DFT results

crystal	space group	case	theory	distance between Br and its nearest neighbor Ti in the +1 charge state [Å]	displacement of Br from the lattice site in charge state +1 [Å]
rhombohedral BaO₃Ti	R3m	Br_O defect	r2SCAN meta-GGA	2.39	0.06